Calculated properties

Task: estimate the DFT-PBEsol result for the open step along [11-2] on the (111) surface of Co (Fm-3m) (Co atom coordinated by 8 atoms within 2.94 Å, non-reconstructed (132) vicinal with single-height steps separating terraces of width 4.9 Å).
Answer: outward displacement from the bulk site (normal to the vicinal surface) -0.08 Å, mean change in its bond lengths from the bulk -1.7 %, centre of its occupied d states (relative to the Fermi level) -2.05 eV and atomic magnetic moment 1.74 μB